We ran PBEsol+D3 on the (010) surface of SiC in Amm2 (6.3 Å film) (remark: doubtful: it includes the strain energy of another functional's geometry) and found that its surface energy σ is 2.82 J/m2. As measured, SiC (hexagonal, P63mc) has a mean surface energy of 3 J/m².
When the (11-20) face of ordered Mg0.2Zn0.8S0.6Te0.4 in #160 (6.0 Å thin film) is calculated with HSE03 (remark: doubtful: it includes the strain energy of another functional's geometry), the surface energy σ is 0.25 J/m2.